When N on O's site near the interface of monoclinic HfO2(001) on amorphous SiO2 (0.5 Å inside m-HfO2 from interface #2, site bound to 2 Hf plus 1 Si) is calculated with HSE06 (remark: one site in one model; this method missed its lab check), the transition level above valence band of monoclinic HfO2 (0/-1) is 2.14 eV, the transition level below conduction band of monoclinic HfO2 (0/-1) is 3.54 eV, the transition level above valence band of amorphous SiO2 (0/-1) is 2.75 eV and the transition level below conduction band of amorphous SiO2 (0/-1) is 4.72 eV.